Computed values

We ran rev-vdW-DF2 on the neutral point defect V_Sr (next to 5 Ga and 3 Ir) in Ga₂IrSr₂ in #12 (30-atom host supercell) and found that its density of states within about 0.4 eV of the Fermi level is 0.678 states/eV per atom. When B3N2As in P3m1 is calculated with TM, the density of states within about 0.4 eV of the Fermi level is 0.085 states/eV per atom. We ran hybrid DFT (HSE06) on InPdCa in #157 and found that its density of states within about 0.4 eV of the Fermi level is 0.410 states/eV per atom. When Zn₂Sr in #191 is calculated with WC, the density of states within about 0.4 eV of the Fermi level is 0.681 states/eV per atom. We ran DFT (r2SCAN) on the point defect Te_P (site 2 of 3) in AuPd₃La₂P₄ in #21 (1-in-12 replacement) and found that its density of states within about 0.4 eV of the Fermi level is 0.359 states/eV per atom. When Nb₃TaAsP₃ in #8 is calculated with hybrid DFT (HSE06), the density of states within about 0.4 eV of the Fermi level is 0.145 states/eV per atom. When Sn substituting for Ti (14-fold site) in Ti6In2N in P4/mmm (16.7% Sn) is calculated with DFT-PBEsol, the density of states within about 0.4 eV of the Fermi level is 1.078 states/eV per atom. When a neutral Si vacancy in Sc2AlSi2 in P4/mbm (30-atom cell) is calculated with DFT (r2SCAN), the density of states within about 0.4 eV of the Fermi level is 0.417 states/eV per atom. We ran r2SCAN+SOC on Pb substituting for Sn in Y10In3Sn3 in P-62m (1 in 6) and found that its density of states within about 0.4 eV of the Fermi level is 0.715 states/eV per atom. We ran hybrid DFT (HSE06) on Al₈Ni₄Pt₂IrCu in #12 and found that its density of states within about 0.4 eV of the Fermi level is 0.306 states/eV per atom and its energy of mixing from IrPtNi2Al4 and CuPtNi2Al4 in the R-3m structure is 2.936 meV/atom. When AgZnCu₇Ca₃ in #166 is calculated with r2SCAN+rVV10, the density of states within about 0.4 eV of the Fermi level is 0.432 states/eV per atom. When the point defect Ta_Ti (site 3 of 3) in Al₂VTi₃C₂ in #164 (16.7% Ta substitution) is calculated with DFT-PBEsol, the density of states within about 0.4 eV of the Fermi level is 0.431 states/eV per atom. We ran BEEF-vdW on the point defect Os_Ru in RuTa₂ in #164 (1-in-12 replacement) and found that its density of states within about 0.4 eV of the Fermi level is 0.537 states/eV per atom. When the point defect Pt_Pd (8-fold site) in Al₄Pd₃Y₂Mg in #115 (1-in-12 replacement) is calculated with MS-PBEl, the density of states within about 0.4 eV of the Fermi level is 0.565 states/eV per atom. When Re substituting for W in WAl5 in P6322 (12.5% Re) is calculated with v2-sregTM, the density of states within about 0.4 eV of the Fermi level is 0.202 states/eV per atom. When the point defect Ag_Al in CsCl-type AlNi (1-in-16 replacement) is calculated with r2SCAN-L, the density of states within about 0.4 eV of the Fermi level is 0.462 states/eV per atom.